MnP-type GePd was studied in r2SCAN meta-GGA, where its incompressibility equals 137 GPa.

Cl₆InTl (space group R3̄) was studied in r2SCAN meta-GGA, where its incompressibility equals 28 GPa.